Ba7NaNb4O24V4 (Cm)
functional: HSE06
highest magnetic moment on any atom: 1.50 Bohr magnetons
spontaneous magnetization: 0.07 T
energy change from FM to the most stable non-FM ordering: -20 meV per magnetic atom

Al2Fe3Mn4 (P-1)
functional: r2SCAN
highest magnetic moment on any atom: 3.46 Bohr magnetons
spontaneous magnetization: 2.05 T
absolute value of the spin polarization at E_F: 30 %
energy change from FM to the most stable non-FM ordering: 6 meV per magnetic atom